{"formula": "decomposition of adsorbed CH₃NH to adsorbed CH₃N and adsorbed H on the silicon-terminated (101̄1) face of hexagonal MoSi₂", "xc": "harmonic transition-state theory on optB88-vdW//rev-vdW-DF2", "remark": "the same calculation in rev-vdW-DF2 missed its lab check on barriers", "log10 k_f(200 °C) in s⁻¹": 2.4, "log10 k_f(300 °C) in s⁻¹": 4.3, "log10 k_f(400 °C) in s⁻¹": 5.7, "log10 of the reverse reaction rate per site in s⁻¹ at unit coverages and 300 °C": 3.4}
{"formula": "Ti(CH₃)Cl₂_ads → Ti(CH₃)Cl_ads + Cl_ads on aluminum-terminated Al₃Ti(110)", "xc": "harmonic transition-state theory on optB88-vdW//rev-vdW-DF2", "remark": "the same calculation in rev-vdW-DF2 missed its lab check on barriers; no saddle was found on the path", "log10 k_f(200 °C) in s⁻¹": 9.7, "log10 k_f(300 °C) in s⁻¹": 10.5, "log10 k_f(400 °C) in s⁻¹": 11.0, "log10 of the reverse reaction rate per site in s⁻¹ at unit coverages and 300 °C": 13.1}